Calculated properties

At the r2SCAN meta-GGA level, Ca₂MnSi₂O₇(1 0 1) (#113) shows a surface energy per unit area of 1.08 J m-2.